Simulation summary

| compound | case | theory | remark | initial-state O 1s core-level binding energy shift relative to the O average in the defect-free film [eV] | ΔE$_{B}$(O 1s, initial state) with respect to the same site in the defect-free cell [eV] |
|---|---|---|---|---|---|
| amorphous Ga-Zn oxide (Ga:Zn = 1:1) | O atom (bonded to 2 Ga and 1 Zn; 3.21 Å from the defect) at an O vacancy (charge +2; the missing O was bonded to 2 Ga and 1 Zn; nearest metals Ga at 1.8 Å, Zn at 2.5 Å, Ga at 2.6 Å, Ga at 2.7 Å and Ga at 3.4 Å) | DFT (r2SCAN) | not checked against measurements; a learned potential made the glass; includes a lasting rearrangement of the glass; without the cell's charged background, about 0.2 eV higher per unit of positive charge; with the core hole its sign may differ | 0.21 | 0.08 |
| amorphous InGaZnO$_{4}$ generated with a cooling rate of 3 K/ps | O atom (bonded to 1 In and 2 Ga; 3.52 Å from the defect) at an O vacancy with one H 3.6 Å away (charge -1; as H on metal; the missing O was bonded to 2 In and 1 Zn; the metals nearest to the vacant site are Zn at 1.4 Å, Ga at 1.5 Å, In at 2.4 Å, Zn at 2.9 Å and Zn at 3.5 Å) | DFT (r2SCAN) | not checked against measurements; a learned potential made the glass; metals trap two of the electrons, and in HSE06 such forms are almost never as stable as charge +1; without the cell's charged background, about 0.2 eV higher per unit of positive charge; with the core hole its sign may differ | -0.21 | 0.02 |
| amorphous In-Ga-Zn oxide (In:Ga:Zn = 2:1:3) | O atom (bonded to 4 Zn; 3.24 Å from the defect) at an O vacancy (charge 0; the missing O was bonded to 2 In and 1 Zn; nearest metals In at 1.7 Å, In at 2.2 Å, Zn at 2.4 Å, In at 3.0 Å and In at 3.1 Å) | DFT (r2SCAN) | not checked against measurements; a learned potential made the glass; with the core hole its sign may differ | -0.09 | 0.17 |
| a-In-Ga-O (cation ratio In:Ga = 3:1) | O atom (bonded to 3 In and 1 Ga; 3.71 Å from the defect) (the higher in shift of 2 such) at interstitial H (charge -1; as a hydroxyl; nearest metals Ga at 2.3 Å, In at 2.6 Å, In at 2.8 Å, Ga at 3.0 Å and In at 3.3 Å) | DFT (r2SCAN) | not checked against measurements; a learned potential made the glass; the structure isn't a minimum in HSE06; it may ionize in a larger cell; metals trap two of the electrons, and in HSE06 such forms are almost never as stable as charge +1; includes a lasting rearrangement of the glass; without the cell's charged background, about 0.2 eV higher per unit of positive charge; with the core hole its sign may differ | 0.65 | 0.69 |
| amorphous indium gallium zinc oxide with an atomic ratio of In:Ga:Zn = 4:1:1 | O atom (bonded to 2 In, 1 Ga and 1 Zn; 3.72 Å from the defect) at an O vacancy holding two H (charge +2; as one H on metal and a hydroxyl; the missing O was bonded to 3 In and 1 Zn; nearest metals In at 2.1 Å, In at 2.3 Å, Zn at 2.3 Å, In at 2.6 Å and Ga at 3.3 Å) | DFT (r2SCAN) | not checked against measurements; a learned potential made the glass; without the cell's charged background, about 0.2 eV higher per unit of positive charge; with the core hole its sign may differ | 0.47 | 0.17 |
| amorphous In-Ga oxide (In:Ga = 1:5) | O atom (bonded to 3 Ga; 3.22 Å from the defect) at an O vacancy (charge +2; the missing O was bonded to 3 Ga; nearest metals Ga at 1.6 Å, Ga at 2.4 Å, Ga at 3.1 Å, In at 3.3 Å and Ga at 3.6 Å) | DFT (r2SCAN) | not checked against measurements; a learned potential made the glass; includes a lasting rearrangement of the glass; without the cell's charged background, about 0.2 eV higher per unit of positive charge; with the core hole its sign may differ | 0.21 | -0.12 |
| amorphous indium gallium zinc oxide with an atomic ratio of In:Ga:Zn = 10:1:1 | O atom (bonded to 4 In; 3.94 Å from the defect) at an O vacancy holding one H (charge -1; as H on metal; the missing O was bonded to 4 In; nearest metals In at 2.0 Å, In at 2.4 Å, Zn at 2.6 Å, In at 2.8 Å and In at 2.8 Å) | DFT (r2SCAN) | not checked against measurements; a learned potential made the glass; it may ionize in a larger cell; metals trap two of the electrons, and in HSE06 such forms are almost never as stable as charge +1; includes a lasting rearrangement of the glass; without the cell's charged background, about 0.2 eV higher per unit of positive charge; with the core hole its sign may differ | 0.21 | 0.13 |
| a-In-Zn-O (cation ratio In:Zn = 1:2) | O atom (bonded to 4 In; 3.43 Å from the defect) at an O vacancy holding two H (charge 0; as two H on metals; the missing O was bonded to 2 In and 2 Zn; nearest metals Zn at 1.9 Å, In at 2.4 Å, Zn at 2.6 Å, In at 2.8 Å and Zn at 3.0 Å) | DFT (r2SCAN) | not checked against measurements; a learned potential made the glass; with the core hole its sign may differ | -0.07 | 0.02 |
| In$_{2}$O$_{3}$ (amorphous) | O atom (bonded to 4 In; 2.73 Å from the defect) at an O vacancy (charge +2; the missing O was bonded to 3 In; nearest metals In at 2.2 Å, In at 2.4 Å, In at 2.6 Å, In at 3.0 Å and In at 3.4 Å) | DFT (r2SCAN) | not checked against measurements; a learned potential made the glass; without the cell's charged background, about 0.2 eV higher per unit of positive charge; with the core hole its sign may differ | 0.43 | 0.07 |
| amorphous In-Zn oxide (In:Zn = 1:5) | O atom (neighbours Zn at 1.99 Å (which has 3 O), Zn at 2.09 Å (5 O), Zn at 2.17 Å (4 O), Zn at 2.21 Å (4 O), In at 2.23 Å (6 O); 2.63 Å from the defect) at an O vacancy holding one H (charge +1; as H on metal; the missing O was bonded to 4 Zn; nearest metals Zn at 1.9 Å, Zn at 1.9 Å, Zn at 2.1 Å, Zn at 2.6 Å and Zn at 3.2 Å) | DFT (r2SCAN) | not checked against measurements; a learned potential made the glass; without the cell's charged background, about 0.2 eV higher per unit of positive charge; with the core hole its sign may differ | 0.11 | 0.35 |
| amorphous In-Ga-Zn oxide (In:Ga:Zn = 2:3:1) | O atom (neighbours Ga at 1.83 Å (which has 4 O), In at 2.12 Å (4 O), In at 2.13 Å (4 O); 2.69 Å from the defect) at an O vacancy (charge 0; the missing O was bonded to 3 In; nearest metals In at 1.4 Å, In at 2.1 Å, In at 2.2 Å, Ga at 3.1 Å and Zn at 3.3 Å) | DFT (r2SCAN) | not checked against measurements; a learned potential made the glass; with the core hole its sign may differ | 0.10 | 0.46 |
| amorphous indium gallium zinc oxide with an atomic ratio of In:Ga:Zn = 1:4:1 | O atom (bonded to 2 In and 1 Ga; 2.77 Å from the defect) at interstitial H (charge -1; as H on metal; nearest metals Ga at 1.8 Å, In at 1.9 Å, Ga at 2.2 Å, Ga at 3.2 Å and Ga at 3.3 Å) | DFT (r2SCAN) | not checked against measurements; a learned potential made the glass; usually not the lowest form at this charge; includes a lasting rearrangement of the glass; without the cell's charged background, about 0.2 eV higher per unit of positive charge; with the core hole its sign may differ | -0.09 | 0.22 |
| a-In-Ga-O (cation ratio In:Ga = 1:1) | O atom (bonded to 3 In and 1 Ga; to 2 In and 1 Ga without the defect; 3.66 Å from the defect) at an O vacancy holding one H (charge -1; as H on metal; the missing O was bonded to 1 In and 2 Ga; nearest metals Ga at 2.0 Å, Ga at 2.2 Å, In at 2.3 Å, In at 2.8 Å and In at 3.5 Å) | DFT (r2SCAN) | not checked against measurements; a learned potential made the glass; metals trap two of the electrons, and in HSE06 such forms are almost never as stable as charge +1; includes a lasting rearrangement of the glass; without the cell's charged background, about 0.2 eV higher per unit of positive charge; with the core hole its sign may differ | 0.21 | 0.34 |
| a-Ga-Zn-O (cation ratio Ga:Zn = 2:1) | O atom (bonded to 3 Ga and 1 Zn; to 2 Ga and 1 Zn without the defect; 3.96 Å from the defect) at interstitial H (charge +1; as a hydroxyl; nearest metals Zn at 2.4 Å, Ga at 2.4 Å, Ga at 2.6 Å, Zn at 2.6 Å and Ga at 2.8 Å) | DFT (r2SCAN) | not checked against measurements; a learned potential made the glass; includes a lasting rearrangement of the glass; without the cell's charged background, about 0.2 eV higher per unit of positive charge; with the core hole its sign may differ | 0.28 | 0.17 |
| amorphous indium gallium zinc oxide with an atomic ratio of In:Ga:Zn = 2:1:1 | O atom (bonded to 2 In and 1 Zn; 3.59 Å from the defect) at an O vacancy holding one H (charge -1; as H on metal; the missing O was bonded to 1 In, 1 Ga and 1 Zn; nearest metals Ga at 1.5 Å, In at 1.8 Å, Zn at 2.1 Å, In at 3.6 Å and In at 3.6 Å) | DFT (r2SCAN) | not checked against measurements; a learned potential made the glass; it may ionize in a larger cell; metals trap two of the electrons, and in HSE06 such forms are almost never as stable as charge +1; without the cell's charged background, about 0.2 eV higher per unit of positive charge; with the core hole its sign may differ | -0.36 | -0.13 |
| a-In-Ga-O (cation ratio In:Ga = 1:2) | O atom (bonded to 2 In and 1 Ga; 3.36 Å from the defect) at interstitial H (charge +1; as a hydroxyl; nearest metals Ga at 2.6 Å, Ga at 2.6 Å, Ga at 2.7 Å, Ga at 3.1 Å and In at 3.3 Å) | DFT (r2SCAN) | not checked against measurements; a learned potential made the glass; includes a lasting rearrangement of the glass; without the cell's charged background, about 0.2 eV higher per unit of positive charge; with the core hole its sign may differ | 0.00 | 0.13 |
| a-Ga-Zn-O (cation ratio Ga:Zn = 5:1) | O atom (bonded to 3 Ga; 2.80 Å from the defect) at an O vacancy with one H 2.9 Å away (charge -1; as H on metal; the missing O was bonded to 3 Ga; the metals nearest to the vacant site are Ga at 1.5 Å, Ga at 1.6 Å, Ga at 2.1 Å, Ga at 3.1 Å and Ga at 3.5 Å) | DFT (r2SCAN) | not checked against measurements; a learned potential made the glass; metals trap two of the electrons; without the cell's charged background, about 0.2 eV higher per unit of positive charge; with the core hole its sign may differ | 0.23 | -0.11 |
| a-In-Zn-O (cation ratio In:Zn = 1:3) | O atom (bonded to 1 In and 2 Zn; 2.77 Å from the defect) at interstitial H (charge -1; as a hydroxyl; nearest metals In at 2.4 Å, In at 2.5 Å, Zn at 2.6 Å, Zn at 2.8 Å and In at 3.0 Å) | DFT (r2SCAN) | not checked against measurements; a learned potential made the glass; it may ionize in a larger cell; metals trap two of the electrons, and in HSE06 such forms are almost never as stable as charge +1; without the cell's charged background, about 0.2 eV higher per unit of positive charge; with the core hole its sign may differ | -0.50 | -0.26 |
| amorphous In-Ga-Zn oxide (In:Ga:Zn = 3:2:1) | O atom (bonded to 2 In and 1 Zn; to 1 In, 1 Ga and 1 Zn without the defect; 2.72 Å from the defect) at an O vacancy holding two H (charge 0; as two H on metals; the missing O was bonded to 2 In and 2 Ga; nearest metals Ga at 1.6 Å, Ga at 1.9 Å, In at 2.9 Å, In at 3.4 Å and In at 3.5 Å) | DFT (r2SCAN) | not checked against measurements; a learned potential made the glass; includes a lasting rearrangement of the glass; with the core hole its sign may differ | -0.39 | -0.19 |
| amorphous In-Ga-Zn oxide (In:Ga:Zn = 3:1:1) | O atom (bonded to 4 In; 3.72 Å from the defect) at an O vacancy holding one H (charge -1; as H on metal; the missing O was bonded to 2 In, 1 Ga and 1 Zn; nearest metals Zn at 2.0 Å, Ga at 2.1 Å, In at 2.3 Å, In at 2.5 Å and In at 3.2 Å) | DFT (r2SCAN) | not checked against measurements; a learned potential made the glass; it may ionize in a larger cell; metals trap two of the electrons, and in HSE06 such forms are almost never as stable as charge +1; without the cell's charged background, about 0.2 eV higher per unit of positive charge; with the core hole its sign may differ | -0.37 | -0.04 |
| amorphous In-Ga-Zn oxide (In:Ga:Zn = 1:2:1) | O atom (neighbours Ga at 1.88 Å (which has 4 O), In at 2.07 Å (4 O), Zn at 2.09 Å (4 O), Ga at 2.11 Å (5 O); 2.47 Å from the defect) at an O vacancy (charge +2; the missing O was bonded to 2 In, 1 Ga and 1 Zn; nearest metals Ga at 2.1 Å, In at 2.3 Å, Zn at 2.6 Å, In at 3.1 Å and Zn at 3.3 Å) | DFT (r2SCAN) | not checked against measurements; a learned potential made the glass; without the cell's charged background, about 0.2 eV higher per unit of positive charge; with the core hole its sign may differ | 0.85 | 0.63 |
| a-Ga-Zn-O (cation ratio Ga:Zn = 1:2) | O atom (bonded to 1 Ga and 2 Zn; 3.00 Å from the defect) at an O vacancy (charge 0; the missing O was bonded to 1 Ga and 2 Zn; nearest metals Zn at 1.3 Å, Ga at 1.6 Å, Zn at 1.7 Å, Zn at 3.4 Å and Ga at 3.5 Å) | DFT (r2SCAN) | not checked against measurements; a learned potential made the glass; with the core hole its sign may differ | -0.20 | -0.06 |
| a-In-Zn-O (cation ratio In:Zn = 2:1) | O atom (bonded to 3 In and 1 Zn; 3.90 Å from the defect) at interstitial H (charge +1; as a hydroxyl; nearest metals In at 2.7 Å, In at 2.8 Å, Zn at 2.8 Å, In at 2.9 Å and In at 3.1 Å) | DFT (r2SCAN) | not checked against measurements; a learned potential made the glass; without the cell's charged background, about 0.2 eV higher per unit of positive charge; with the core hole its sign may differ | 0.15 | -0.01 |
| amorphous indium gallium zinc oxide with an atomic ratio of In:Ga:Zn = 1:1:2 | O atom (bonded to 3 In and 1 Zn; 2.99 Å from the defect) at interstitial H (charge -1; as H on metal; nearest metals Zn at 1.7 Å, Zn at 1.8 Å, Zn at 2.8 Å, Zn at 3.0 Å and In at 3.0 Å) | DFT (r2SCAN) | not checked against measurements; a learned potential made the glass; usually not the lowest form at this charge; without the cell's charged background, about 0.2 eV higher per unit of positive charge; with the core hole its sign may differ | -0.27 | -0.15 |
| amorphous indium gallium zinc oxide with an atomic ratio of In:Ga:Zn = 5:1:3 | O atom (bonded to 3 In and 1 Zn; 3.05 Å from the defect) at interstitial H (charge -1; as a hydroxyl; nearest metals Zn at 2.6 Å, Zn at 2.6 Å, In at 2.6 Å, In at 2.6 Å and Ga at 2.7 Å) | DFT (r2SCAN) | not checked against measurements; a learned potential made the glass; metals trap two of the electrons, and in HSE06 such forms are almost never as stable as charge +1; includes a lasting rearrangement of the glass; without the cell's charged background, about 0.2 eV higher per unit of positive charge; with the core hole its sign may differ | 0.25 | -0.20 |
| amorphous Ga2O3 | O atom (bonded to 3 Ga; 2.91 Å from the defect) at interstitial H (charge +1; as a hydroxyl; nearest metals Ga at 2.4 Å, Ga at 2.5 Å, Ga at 3.0 Å, Ga at 3.1 Å and Ga at 3.2 Å) | DFT (r2SCAN) | not checked against measurements; a learned potential made the glass; without the cell's charged background, about 0.2 eV higher per unit of positive charge; with the core hole its sign may differ | 0.76 | 0.17 |
| amorphous indium gallium zinc oxide with an atomic ratio of In:Ga:Zn = 3:1:2 | O atom (bonded to 4 In; 3.64 Å from the defect) at an O vacancy holding two H (charge +2; as one H on metal and a hydroxyl; the missing O was bonded to 1 In and 2 Zn; nearest metals Zn at 1.9 Å, Zn at 2.0 Å, In at 2.1 Å, In at 3.3 Å and Ga at 3.4 Å) | DFT (r2SCAN) | not checked against measurements; a learned potential made the glass; without the cell's charged background, about 0.2 eV higher per unit of positive charge; with the core hole its sign may differ | 0.01 | 0.21 |
| a-In-Zn-O (cation ratio In:Zn = 1:1) | O atom (bonded to 2 In and 2 Zn; 3.85 Å from the defect) at interstitial H (charge +1; as a hydroxyl; nearest metals Zn at 2.5 Å, In at 2.6 Å, In at 2.6 Å, In at 2.7 Å and In at 3.1 Å) | DFT (r2SCAN) | not checked against measurements; a learned potential made the glass; includes a lasting rearrangement of the glass; without the cell's charged background, about 0.2 eV higher per unit of positive charge; with the core hole its sign may differ | 0.18 | 0.11 |
| a-In-Zn-O (cation ratio In:Zn = 5:1) | O atom (bonded to 3 In; 2.62 Å from the defect) at an O vacancy (charge +2; the missing O was bonded to 4 In; nearest metals In at 2.1 Å, In at 2.4 Å, In at 2.6 Å, In at 3.1 Å and In at 3.1 Å) | DFT (r2SCAN) | not checked against measurements; a learned potential made the glass; without the cell's charged background, about 0.2 eV higher per unit of positive charge; with the core hole its sign may differ | -0.28 | 0.14 |
| amorphous indium gallium zinc oxide with an atomic ratio of In:Ga:Zn = 1:3:6 | O atom (bonded to 1 In and 3 Zn; 3.18 Å from the defect) at interstitial H (charge -1; as a hydroxyl; nearest metals Zn at 2.3 Å, Zn at 2.3 Å, Zn at 2.6 Å, Zn at 2.7 Å and In at 2.8 Å) | DFT (r2SCAN) | not checked against measurements; a learned potential made the glass; metals trap two of the electrons, and in HSE06 such forms are almost never as stable as charge +1; without the cell's charged background, about 0.2 eV higher per unit of positive charge; with the core hole its sign may differ | -0.22 | -0.33 |
| a-Ga-Zn-O (cation ratio Ga:Zn = 1:5) | O atom (bonded to 3 Zn; 3.91 Å from the defect) at an O vacancy holding one H (charge -1; as H on metal; the missing O was bonded to 1 Ga and 2 Zn; nearest metals Ga at 1.5 Å, Zn at 1.5 Å, Zn at 1.9 Å, Zn at 3.1 Å and Zn at 3.2 Å) | DFT (r2SCAN) | not checked against measurements; a learned potential made the glass; it may ionize in a larger cell; metals trap two of the electrons, and in HSE06 such forms are almost never as stable as charge +1; without the cell's charged background, about 0.2 eV higher per unit of positive charge; with the core hole its sign may differ | -0.63 | -0.09 |
| amorphous indium gallium zinc oxide with an atomic ratio of In:Ga:Zn = 2:1:2 | O atom (bonded to 2 In, 1 Ga and 1 Zn; 3.11 Å from the defect) at an O vacancy holding one H (charge +1; as H on metal; the missing O was bonded to 2 In and 1 Zn; nearest metals In at 2.0 Å, Zn at 2.1 Å, In at 2.1 Å, Zn at 2.9 Å and Ga at 3.6 Å) | DFT (r2SCAN) | not checked against measurements; a learned potential made the glass; without the cell's charged background, about 0.2 eV higher per unit of positive charge; with the core hole its sign may differ | -0.32 | 0.15 |